[DFT-r2SCAN] cubic Tb2Ti2O7 (terbium titanate) [Fd-3m, No. 227]: strongest infrared line = 165 cm-1, strongest infrared line's intensity = 4742 km/mol, total infrared intensity = 19032 km/mol, highest polar longitudinal frequency = 719 cm-1
[r2SCAN+rVV10] Zn4Te3Se [P-43m], at 300 K: frequency below which heat is carried (50%) = 34 cm-1, frequency below which heat is carried (90%) = 81 cm-1
[DFT-r2SCAN] orthorhombic MgPtSr [Pnma, No. 62]: highest mode slope = 6.0 cm-1/GPa, highest mode Gruneisen parameter = 1.39, least Gruneisen parameter of modes from 50 cm-1 = 1.0, bulk modulus = 56 GPa
[DFT-r2SCAN] NaSr3Be3(BO3)3F4 [R3m]: largest longitudinal e = 0.77 C/m², largest longitudinal d = 11.5 pC/N, largest shear d = 22.8 pC/N, size of hydrostatic d = 0.7 pC/N, largest longitudinal g = 119 mV m/N, largest thickness coupling k2 = 5.1 %
[r2SCAN+U] tetragonal Ca2O4V [I-42d, No. 122]: calculated least direct gap = 1.26 eV
[r2SCAN+rVV10] rhombohedral Ag3SSe3Ta [R3m, No. 160], 300 K: lattice thermal conductivity = 1.6 W/(m K), isotopically pure lattice thermal conductivity = 1.6 W/(m K), lattice thermal conductivity in 100 nm grains = 1.0 W/(m K), lattice thermal diffusivity = 1.2 mm²/s, isochoric heat capacity = 1.38 MJ/(m³ K), heat capacity weighted anharmonic linewidth percent of frequency = 3.1
[DFT-r2SCAN] cubic AlCo4CuSe8 [F-43m, No. 216]: vibrational free energy (50 K) = 38 meV/atom, vibrational free energy (100 K) = 35 meV/atom, vibrational free energy (200 K) = 20 meV/atom, vibrational free energy (298 K) = -5 meV/atom, vibrational free energy (600 K) = -123 meV/atom, vibrational free energy (1000 K) = -339 meV/atom
[r2SCAN+U+rVV10 and PBEsol+U] monoclinic Cl17PW6 [C2, No. 5]: elastic constant (C46) = 1.9 GPa